Formula; Space group; Method; Result
Ba₂Cu₂Al₃; C2/m; r²SCAN; "λ_dip (reflectance) 420 nm; dip reflectance 50 %"
Ti₃IrN; Cmcm; r²SCAN; formation energy from the elements -1.30 eV per atom
C₆H₅O₃PSn; Cc; r²SCAN+rVV10; "m_h* (DOS) 10 mₑ; effective density of states for holes at room temperature 7.9e+20 per cm³; energy offset between the first and second valence bands 0.00 eV"
HfZrRhIr; F4̄3m; r²SCAN; "mean Bader charge on hafnium atoms 1.68 e; mean Bader charge on zirconium atoms 1.68 e; mean Bader charge on rhodium atoms -1.32 e; mean Bader charge on iridium atoms -2.04 e"
CeNi₂Al₃; P6/mmm; r²SCAN; "λ_dip (reflectance) 520 nm; dip reflectance 42 %"
LaScNi2Sn2; P-3m1; r²SCAN; density of states at the Fermi level 0.41 per eV per atom
C4H10ClN; Pnma; HSE06; calculated energy gap 6.61 eV
Ba2LaWO6; C2/m; r²SCAN+U; "electron DOS effective mass 1.8 mₑ; CB effective density of states at room temperature 6.1e+19 per cm³; energy offset of the next same-spin conduction band 0.16 eV; m_h* 4.8 mₑ; m_h* (DOS) 6.2 mₑ; effective density of states for holes at room temperature 3.8e+20 per cm³"
MnCr₃Te₈; R3̄m; r²SCAN+rVV10; "plasma frequency 3.26 eV; rms Fermi velocity ⟨v_F²⟩^(1/2) 5.51 ×10⁵ m/s; bulk resistivity × electron mean free path 27.7 ×10⁻¹⁶ Ω m²; plasma frequency along the direction where it is lowest 2.43 eV; Drude plasma energy (maximum over directions) 3.60 eV; best-axis ρλ 22.5 ×10⁻¹⁶ Ω m²"
Rb₂YbMgSb₂; P4̄m2; r²SCAN+rVV10; volume 36.3 Å³/atom
Pd₄CuAu; P4/mmm; r²SCAN; "plasma frequency 5.66 eV; rms Fermi velocity ⟨v_F²⟩^(1/2) 3.99 ×10⁵ m/s; bulk resistivity × electron mean free path 7.92 ×10⁻¹⁶ Ω m²; plasma frequency along the direction where it is lowest 5.10 eV; Drude plasma energy (maximum over directions) 5.92 eV; best-axis ρλ 7.12 ×10⁻¹⁶ Ω m²"
Na₃Y₃ZrS₈; R3̄m; r²SCAN; formation energy from the elements -2.08 eV per atom
Y₂Ag₂GeSi; P6̄m2; r²SCAN; "number of 4d electrons per yttrium atom in filled states 2.0; centre of gravity of the occupied Y 4d states with respect to the Fermi energy -2.71 eV; number of 4d electrons per silver atom in filled states 9.7; centre of gravity of the occupied Ag 4d states with respect to the Fermi energy -5.77 eV; number of 4s electrons per germanium atom in filled states 1.4; centre of gravity of the occupied Ge 4s states with respect to the Fermi energy -9.05 eV"
C₈H₆Cl₄CuN₄; P2₁/c; r²SCAN+rVV10; "number of 1s electrons per hydrogen atom in filled states 0.6; occupied H 1s band centre relative to the VBM -6.46 eV; number of 3p electrons per chlorine atom in filled states 5.3; occupied Cl 3p band centre relative to the VBM -2.59 eV"
BaMg₄Al; Pmma; r²SCAN; "ε_2^inter(0.5 eV) 38; ε_2^inter(0.75 eV) 34; ε_2^inter(1 eV) 40; ε_2^inter(1.25 eV) 45; ε_2^inter(1.5 eV) 42; ε_2^inter(2 eV) 28"
LaIrZn₂Al; Imm2; r²SCAN; "small-sphere absorption in water over the 400–700 nm range 20 μm²/μm³; small-sphere absorption in water over the 700–1350 nm range 3.6 μm²/μm³"